Simulation summary

| compound | space group | functional | remark | Sn-site bond distance averaged over the first neighbor shell [Å] |
|---|---|---|---|---|
| Rb2Sn3Te5 | C2/m | r²SCAN | - | 3.029 |
| S2SeSn7Te4 | R3m, No. 160 | r²SCAN | doubtful: the result may have an error that comes from the set-up or the analysis | 3.100 |
| Ag2CuSn9 | C2/m, No. 12 | PBEsol | - | 3.286 |